Calculated properties

Q: What does r²SCAN give for YZrSbO6 (Pca21) (no spin)?
A: The formation energy is -2.9 eV/atom.

Q: What does PBEsol give for trigonal Be2N (P-3m1, trigonal)?
A: The formation energy is -0.5 eV/atom.

Q: What does r²SCAN+rVV10 give for orthorhombic La2TiAu4O2 (Pnma, orthorhombic)?
A: The formation energy is -1.7 eV/atom.

Q: What does r²SCAN give for rhombohedral FeGe2As (R3m, rhombohedral)?
A: The formation energy is 0.2 eV/atom.

Task: estimate the HSE06 result for monoclinic In2WO3 (P2_1/c, monoclinic).
Answer: formation energy -1.4 eV/atom

Task: estimate the r²SCAN result for hexagonal ScB (P-6m2, hexagonal).
Answer: formation energy -0.7 eV/atom

Task: estimate the r²SCAN result for monoclinic Ag2Zn2SiO5 (P2_1, monoclinic).
Answer: formation energy -1.6 eV/atom

Task: estimate the r²SCAN+rVV10 result for monoclinic AuSnF3 (P2_1, monoclinic).
Answer: formation energy -2.1 eV/atom

Q: What does r²SCAN+rVV10 give for monoclinic EuNi3N3 (C2/c, monoclinic)?
A: The formation energy is -0.3 eV/atom.

Task: estimate the r²SCAN+rVV10 result for trigonal Cu3CdSbS5 (P3, trigonal).
Answer: formation energy -0.3 eV/atom

Task: estimate the r²SCAN+rVV10 result for monoclinic Bi4As2S3 (C2/m, monoclinic).
Answer: formation energy -0.2 eV/atom

Q: What does r²SCAN give for orthorhombic Sc2Ir2B (Pnma, orthorhombic)?
A: The formation energy is -0.8 eV/atom.

Task: estimate the r²SCAN+rVV10 result for orthorhombic Be(NO3)F (I2_12_12_1, orthorhombic).
Answer: formation energy -1.5 eV/atom

Task: estimate the r²SCAN+rVV10 result for InBS3 (Cc).
Answer: formation energy -0.5 eV/atom

Q: What does r²SCAN give for monoclinic AlSi3N5 (Pm, monoclinic) (without spin polarization)?
A: The formation energy is -1.3 eV/atom.

Q: What does r²SCAN give for rhombohedral Rb6Ba2CaI12 (R-3, rhombohedral)?
A: The formation energy is -1.8 eV/atom.

Q: What does r²SCAN give for rhombohedral Li2GeIrO6 (R3, rhombohedral)?
A: The formation energy is -1.5 eV/atom.

Q: What does r²SCAN+rVV10 give for tetragonal PtO2(NO2)(NO3) (P4_2/m, tetragonal) (without spin polarization)?
A: The formation energy is -0.2 eV/atom.

Q: What does r²SCAN give for triclinic Au2AgGa (P1, triclinic)?
A: The formation energy is -0.1 eV/atom.

Q: What does r²SCAN give for monoclinic Ca2TaTe4 (Cm, monoclinic)?
A: The formation energy is -1.2 eV/atom.

Task: estimate the r²SCAN result for orthorhombic TiNb2Fe6Sn3 (Immm, orthorhombic).
Answer: formation energy -0.1 eV/atom

Q: What does r²SCAN+rVV10 give for PtSnO4(CO2) (I4/m)?
A: The formation energy is -1.2 eV/atom.

Task: estimate the r²SCAN+U result for Fe7IrO12 (R3).
Answer: formation energy -1.6 eV/atom

Task: estimate the r²SCAN result for rhombohedral K9Sr2Si3O12(NO3) (R3, rhombohedral).
Answer: formation energy -2.2 eV/atom

Task: estimate the r²SCAN+rVV10 result for monoclinic WSbO5 (Cc, monoclinic).
Answer: formation energy -2.0 eV/atom

Q: What does r²SCAN give for orthorhombic CaTi2Te5 (Cmcm, orthorhombic)?
A: The formation energy is -1.0 eV/atom.

Task: estimate the r²SCAN+rVV10 result for triclinic MgSO3·5H2O (P1, triclinic).
Answer: formation energy -1.3 eV/atom

Task: estimate the r²SCAN+rVV10 result for HfZrSnO5 (P21/c).
Answer: formation energy -3.1 eV/atom

Q: What does r²SCAN give for YNbO3 (P1)?
A: The formation energy is -3.3 eV/atom.

Task: estimate the r²SCAN+rVV10 result for Sn2TeO6 (C2/c) (no spin).
Answer: formation energy -1.6 eV/atom

Q: What does r²SCAN+rVV10 give for triclinic In2CrTe6 (P-1, triclinic)?
A: The formation energy is -0.3 eV/atom.

Q: What does r²SCAN+rVV10 give for orthorhombic BeBiP (Pbcm, orthorhombic)?
A: The formation energy is -0.1 eV/atom.